Simulation summary

1. Ge₂Si₅C₅ (No. 156), Ga substitutional on Si (GaSi) (site 3 of 5), 1 in 20: HISS DOS within ~0.4 eV of EF 0.079 states/eV per atom
2. Sr₂Pd₂Bi₃, slab model of the (100) surface, about 11 Å thick (on the ordered crystal's own axes): HSE06 calculated bandgap 0.00 eV
3. BaMg₂MnSe₄ (No. 11), neutral Mn vacancy (VMn), 32-atom cell, from the pure elements: PET-OMat-S (machine-learned potential) energy of formation 1.08 eV
4. Mo₄Cr₅(110) (No. 139), 18.9 Å film: LDA calculated bandgap 0.00 eV
5. ordered HfS₀.₂₅Se₀.₇₅Te (No. 6), neutral Se antisite on the Te site (SeTe) (site 2 of 4), 24-atom cell, from the pure elements: r2SCAN+D3(BJ) energy of formation -0.87 eV
6. MgRh₂BiO₆ (No. 146), neutral Rh antisite on the Bi site (RhBi), 40-atom cell, from the pure elements: LDA (remark: doubtful: it includes the strain energy of another functional's geometry) energy of formation 1.47 eV
7. ScAgSe₂(010) (No. 19), 9.8 Å film: HSE06 calculated direct gap Eg,dir 2.339 eV
8. Co3AlCu3 (Cm): PBEsol+DMFT max. long-lived d moment (PM state) 0.902 μB, maximum instantaneous local moment of a d shell 1.641 μB, quasiparticle mass enhancement 2.349
9. Ta3Pt (Pm-3n): PET-OMAD-S (machine-learned potential) Voigt–Reuss–Hill shear modulus 98.50 GPa, aggregate Young's modulus Y (VRH) 257.9 GPa, single-crystal elastic constant C11 421.0 GPa, single-crystal elastic constant C12 127.1 GPa, single-crystal elastic constant C44 74.97 GPa, highest Γ-point phonon frequency of the simulation cell 250.2 cm⁻¹
10. Pt₄Pd₄Bi (No. 139): PET-MAD-S 1.6 (machine-learned potential) ΔHf -0.13 eV per atom
11. RuInO4 (P2/c), (001) surface, 7.8 Å film: HSEsol (remark: not the ground state) EA 5.03 eV
12. PdNi3B2 (Fmm2): PET-OMat-S (machine-learned potential) (remark: without LO-TO splitting) top zone-centre optical mode 479 cm⁻¹
13. NbV₂W₉ (No. 71): PBEsol ΔHf -0.07 eV per atom
14. TaFeRhZn (F-43m), Nb substituting for Ta, 1 in 8: PBEsol ΔE_sub 0.21 eV
15. tetragonal BaWO₄, Ru substitutional on W (RuW), 1 in 4: PBEsol ΔE_sub 6.33 eV
16. PtSeS (No. 156): r2SCAN+D3(BJ) formation energy referenced to the P3̄m1 phases of PtSe₂ and PtS₂ 11.64 meV per atom
17. NiCr₂Te₄ (No. 141): r2SCAN (remark: doubtful) DOS within ~0.4 eV of EF 0.586 states/eV per atom, degree of spin polarisation around EF 41.11 %, maximum spin magnetic moment on a single atom 3.216 μB
18. KLuO₂(112̄0) (No. 194), 5.0 Å film: PBEsol calculated direct gap Eg,dir 1.497 eV
19. ordered K₀.₂₅Rb₀.₇₅Cl₂F (No. 139): PBEsol CBM effective mass 0.47 m_0
20. HfCrP (P-62m): PET-OMat-S (machine-learned potential) atomic volume 14.3 Å^3/atom
21. CrRu₅Si₄(110) (No. 123), 8.2 Å film: r2SCAN (remark: not the ground state) magnetization M 0.22 Bohr magnetons per atom
22. ordered In₀.₂₅Al₀.₇₅As₀.₅Sb₀.₅ (No. 35), neutral As vacancy (VAs), 32-atom cell: r2SCAN+D3(BJ) (remark: doubtful: the moment doesn't fit the electron count, so bands are partly filled on this k-mesh) net spin magnetization integrated over the cell 0.778 μB, maximum spin magnetic moment on a single atom 0.088 μB
23. Sr2FeTaO6, (010) film, about 11 Å thick: HSE06 (remark: not the ground state) maximum spin magnetic moment on a single atom 4.108 μB
24. SrGe2O5 (C2/c), Lu substituting for Sr, 1 in 4: PBEsol calculated largest spacing between adjacent energy levels near the Fermi level 2.251 eV, calculated E_LUMO − E_HOMO 0.000 eV